First-principles data

crystal & system & functional & remark & transition-state energy relative to that on the clean surface, both referenced to the gas phase [eV] \\
\hline
surface reaction SiH$_{3}$Cl_ad → SiH$_{3}$_ad + Cl_ad on Si-terminated Mo$_{3}$Si(110) in the presence of 7.4 coadsorbed Br per nm² & 1.35 nm² of surface per periodic cell & rev-vdW-DF2 & this method missed its lab check on clean surfaces' barriers; the layer rearranges into a higher form than its reference, and a lower one may exist; it binds differently on the clean surface & 2.32 \\
the reaction MoCp(CO)2(NO)* → Mo(CO)2(NO)* + (Cp)* on Mo(321) precovered with 6.6 CO per nm² & 1.67 nm² cell & r2SCAN+rVV10//rev-vdW-DF2 & the same calculation in rev-vdW-DF2 missed its lab check on clean surfaces' barriers; the layer rearranges into a higher form than its reference, and a lower one may exist; only an estimate, as no saddle converged; the clean surface's value is doubtful & 3.96 \\
reaction Cu(hfac)(cod)* → Cu(hfac)* + cod* on Al-terminated θ-CuAl2(001) precovered with 3.8 CH3 per nm² & 1.83 nm² cell, cod: 1,5-cyclooctadiene, hfac: hexafluoroacetylacetonate & rev-vdW-DF2 & this method missed its lab check on clean surfaces' barriers; the saddle has no imaginary mode on a rigid slab; the surface itself rearranges; the search may have missed a lower arrangement of the layer; the clean surface's value is doubtful; further bonds break past the saddle & -0.06 \\
reaction Sc(acac)3* → Sc(acac)2* + acac* on Al/Sc-terminated Al3Sc(111) precovered with 4.9 CH3 per nm² & 2.03 nm² cell, acac: acetylacetonate & rev-vdW-DF2 & this method missed its lab check on clean surfaces' barriers; DFT didn't follow the whole path; it binds differently on the clean surface & 1.91 \\
surface reaction IrF$_{6}$_ads → IrF$_{5}$_ads + F_ads on Ir(111) with 21.3 × 10¹⁴ cm⁻² of preadsorbed B & 1.03 nm² of surface per periodic cell & r2SCAN+rVV10//rev-vdW-DF2 & the same calculation in rev-vdW-DF2 missed its lab check on clean surfaces' barriers; the surface itself rearranges; the search may have missed a lower arrangement of the layer; it binds differently on the clean surface & -2.45 \\
bond scission SiH$_{2}$I$_{2}$* → SiHI$_{2}$* + H* on Ru/Si-terminated CsCl-structure RuSi(110) bearing 2.1 coadsorbed trimethylenemethane per nm² & 0.97 nm² cell, tmm: trimethylenemethane & optB88-vdW//rev-vdW-DF2 & the same calculation in rev-vdW-DF2 missed its lab check on clean surfaces' barriers; the surface itself rearranges; the layer rearranges into a higher form than its reference, and a lower one may exist; the barrier may be too low, as DFT didn't follow the whole path; the clean surface's value is doubtful & 0.22 \\
the reaction TiCpCl3* → Ti(cyclo[CCHCHCHCH])Cl3* + H* on Al-terminated Al3Ti(110) precovered with 8.6 Cl per nm² & 1.4 nm² cell & optB88-vdW//rev-vdW-DF2 & the same calculation in rev-vdW-DF2 missed its lab check on clean surfaces' barriers; the surface itself rearranges; the layer rearranges into a higher form than its reference, and a lower one may exist; may include a further rebuilding of the surface; the layer is metastable; it binds differently on the clean surface & 1.33 \\
reaction SiCl* → Cl* + Si* on Ni-terminated δ-Ni2Si(100) (axes b < a < c) precovered with 15.3 Si per nm² & 1.05 nm² of surface per periodic cell & RPBE//rev-vdW-DF2 & the barrier may be too high, as the path starts above the reactants' lowest state; the clean surface's value is doubtful & 1.34 \\
the reaction Ru(cymene)(tmm)* + O* → Ru(cyclo[C(C(CH3)2)CHCHC(CH3)CHCH])(tmm)* + OH* on Ru(0001) precovered with 5.0 O per nm² & 1.59 nm² cell, cymene: p-cymene, tmm: trimethylenemethane & optB88-vdW//rev-vdW-DF2 & the same calculation in rev-vdW-DF2 missed its lab check on clean surfaces' barriers; the clean surface's cell may differ in width; the clean surface's value is doubtful & 0.62 \\
Nb(CH$_{3}$)$_{3}$Cl$_{2}$* → Nb(CH$_{2}$)(CH$_{3}$)$_{2}$Cl$_{2}$* + H* on NbSi$_{2}$(10$\bar{1}$2), Si-terminated, 6.5 CH$_{3}$ nm⁻² precoverage & 1.53 nm² of surface per periodic cell & rev-vdW-DF2 & this method missed its lab check on clean surfaces' barriers; the barrier may be far too high, as the path may not begin at the reactant's lowest pose; the saddle has no imaginary mode on a rigid slab; the surface itself rearranges; the layer rearranges into a higher form than its reference, and a lower one may exist; may include a further rebuilding of the surface; it binds differently on the clean surface & 1.68 \\
reaction SiH4* → SiH3* + H* on Si-terminated MnP-type RhSi(011) (axes b < a < c) precovered with 4.4 CH2CHCH2 per nm² & 1.58 nm² of surface per periodic cell & rev-vdW-DF2 & this method missed its lab check on clean surfaces' barriers; the saddle has no imaginary mode on a rigid slab; the saddle is mainly another motion than the bond's breaking; it binds differently on the clean surface & 0.86 \\
decomposition of SiH$_{4}$* to SiH$_{3}$* + H* on Ni/Si-terminated NiSi(111) preloaded with 1.9 (EtCp)/nm² & 1.54 nm² of surface per periodic cell & rev-vdW-DF2 & this method missed its lab check on clean surfaces' barriers; the saddle has no imaginary mode on a rigid slab; the clean surface's cell may differ in width; the clean surface's value is doubtful; it binds differently on the clean surface & -0.03 \\
reaction Co(acac)3* → Co(CH3C(O)CHC(CH2)O)(acac)2* + H* on Co/Si-terminated CoSi(100) precovered with 3.8 I per nm² & 1.56 nm² cell, acac: acetylacetonate & RPBE//rev-vdW-DF2 & the search may have missed a lower arrangement of the layer & 1.95 \\
elementary step H$_{2}$* → 2 H* on the Si-terminated (10$\bar{1}$2) surface of TaSi$_{2}$ bearing 5.2 preadsorbed Cl per nm² & 1.53 nm² of surface per periodic cell & optB88-vdW//rev-vdW-DF2 & the same calculation in rev-vdW-DF2 missed its lab check on clean surfaces' barriers; the clean surface's value is doubtful; it binds differently on the clean surface & -0.29 \\
the reaction Pt(CO)* → Pt* + CO* on Si-terminated PtSi(011) (axes b < a < c) precovered with 12.7 Pt per nm² & 1.58 nm² cell & RPBE//rev-vdW-DF2 & the layer has a lower arrangement that the search missed; the barrier may be too high, as the path starts above the reactants' lowest state; the surface itself rearranges; counts from the reactant's rearranged layer; the top may be too high, as its layer is in a higher form than the reactant's; the layer is metastable & -0.89 \\
the reaction RhH(PF3)4* → RhH(PF3)3* + PF3* on Rh(111) precovered with 7.6 H per nm² & 1.57 nm² cell & r2SCAN+rVV10//rev-vdW-DF2 & the same calculation in rev-vdW-DF2 missed its lab check on clean surfaces' barriers; the slab's lower magnetic state isn't used; it binds differently on the clean surface; the clean surface's value is doubtful & -0.29 \\